With r2SCAN+rVV10, we obtain for a film of In(001) on Cu₂ZnSiTe₄(001) a closest atomic contact across the interface of 2.61 angstrom and an interface dipole potential step ΔV of -0.140 eV.
Calculations on a film of Cu(111) on K₂S(111) with r2SCAN+rVV10 yield a closest atomic contact across the interface of 3.13 angstrom and an interface dipole potential step ΔV of 1.90 eV.